Simulation summary

SevenNet-l3i5 (machine-learned potential) run on Hf2Ta2Se2TeS5 in Cm (remark: doubtful: it includes the strain energy of another functional's geometry) finished: excess enthalpy over a mechanical mixture of Pm HfTaSeTe3 and Pm HfTaSeS3 = 6.911 meV per atom